First-principles data

[evGW0@PBEsol] SiO2 (C2/m, monoclinic), selenium dopant on an oxygen site (SeO) (site 2 of 8), sublattice concentration 1/24: calculated maximum gap around the Fermi energy = 7.497 eV, calculated gap between the highest occupied and lowest unoccupied levels = 7.497 eV [experimental value: undoped SiO2 (quartz, P3121): band gap = 9.0 eV (approximate)]
[HSE06] Tl3BS3 (P21/m, monoclinic), aluminum dopant on a boron site (AlB), sublattice concentration 1/4: calculated maximum gap around the Fermi energy = 1.546 eV, calculated gap between the highest occupied and lowest unoccupied levels = 1.546 eV
[HSE06] CsBr3 (R-3m), Se substituting for Br (2-fold site), 1 in 24 (remark: doubtful): calculated maximum gap around the Fermi energy = 1.268 eV, calculated gap between the highest occupied and lowest unoccupied levels = 1.268 eV
[r2SCAN0] YSeF (P-6m2, hexagonal): calculated maximum gap around the Fermi energy = 3.329 eV, calculated gap between the highest occupied and lowest unoccupied levels = 3.329 eV